DFT results

Compound; Symmetry; System; Functional; Surface energy per unit area [J/m²]
caesium triiodide (CsI3); Pnma; (101) surface; r2SCAN+rVV10; 0.19